Q: What does PBEsol give for Bi₂SbS₂ [C2/m] (+4.5% biaxial strain in the (001) plane)?
A: The V/N is 28.0 Å³/atom.